Calculated properties

TiVB (Cmcm, orthorhombic)
functional: DFT (r2SCAN)
magnitude of C_Q(V): 1.19 MHz
highest ν_NQR(V): 0.232 MHz
main component V_zz of the EFG tensor at B: 0.03 ×10²¹ V/m²

Au₈ZnAl₂ (P-1, triclinic)
functional: DFT (r2SCAN)
magnitude of C_Q(Al): 3.54 MHz
highest ν_NQR(Al): 0.986 MHz

Na₂HgIn₂Cl₆ (C2/m, monoclinic)
functional: r2SCAN+rVV10
magnitude of C_Q(In): 311 MHz
highest ν_NQR(In): 51.8 MHz

Rb₂SnBr₂Cl₄ (I4/mmm, tetragonal)
functional: r2SCAN+rVV10
magnitude of C_Q(Cl): 31.5 MHz
highest ν_NQR(Cl): 15.7 MHz

Ac2NSBr (C2/m)
functional: r2SCAN+rVV10
magnitude of C_Q(S): 3.47 MHz
highest ν_NQR(S): 1.76 MHz
main component V_zz of the EFG tensor at Br: 7.18 ×10²¹ V/m²
bromine electric field gradient (EFG) asymmetry parameter: 0.79
magnitude of C_Q(Br): 53.6 MHz
highest ν_NQR(Br): 29.5 MHz

Y₅NiBi₂ (Pnma, orthorhombic)
functional: r2SCAN+rVV10
magnitude of C_Q(Bi): 143 MHz
highest ν_NQR(Bi): 22.7 MHz

CrTi₂S₄ (C2/m, monoclinic)
functional: DFT (r2SCAN)
magnitude of C_Q(Ti): 14.4 MHz
highest ν_NQR(Ti): 3.07 MHz

HfTa₄Nb₃ (P4/mmm, tetragonal)
functional: DFT (r2SCAN)
magnitude of C_Q(Ta): 387 MHz
highest ν_NQR(Ta): 81.6 MHz

K₂Mn₂Br₇ (P-1, triclinic)
functional: r2SCAN+U+rVV10
magnitude of C_Q(Mn): 36.6 MHz
highest ν_NQR(Mn): 9.73 MHz

CsBe2UCl8 (R-3)
functional: r2SCAN+U
magnitude of C_Q(Be): 0.473 MHz
highest ν_NQR(Be): 0.236 MHz

RbHS₂O₇ (P2₁/c, monoclinic)
functional: DFT (r2SCAN)
magnitude of C_Q(H): 0.154 MHz
highest ν_NQR(H): 0.123 MHz

BaCuN (P4₂/mmc, tetragonal)
functional: DFT (r2SCAN)
magnitude of C_Q(Cu): 44.8 MHz
highest ν_NQR(Cu): 22.8 MHz
main component V_zz of the EFG tensor at N: 4.55 ×10²¹ V/m²
nitrogen electric field gradient (EFG) asymmetry parameter: 0.66
magnitude of C_Q(N): 2.25 MHz
highest ν_NQR(N): 2.06 MHz

PdPt₁₄Zn (Amm2, orthorhombic)
functional: DFT (r2SCAN)
magnitude of C_Q(Zn): 2.97 MHz
highest ν_NQR(Zn): 0.868 MHz

RbPuGeSe₄ (P-1, triclinic)
functional: r2SCAN+rVV10
magnitude of C_Q(Ge): 11.4 MHz
highest ν_NQR(Ge): 1.85 MHz

La₂Pd₆SiB (R-3m, rhombohedral)
functional: DFT (r2SCAN)
magnitude of C_Q(Pd): 164 MHz
highest ν_NQR(Pd): 45.7 MHz
main component V_zz of the EFG tensor at Si: -3.13 ×10²¹ V/m²
silicon electric field gradient (EFG) asymmetry parameter: 0.00
main component V_zz of the EFG tensor at B: -0.04 ×10²¹ V/m²
boron electric field gradient (EFG) asymmetry parameter: 0.00

Zr₅Al₃N (P6₃/mcm, hexagonal)
functional: DFT (r2SCAN)
magnitude of C_Q(N): 0.717 MHz
highest ν_NQR(N): 0.538 MHz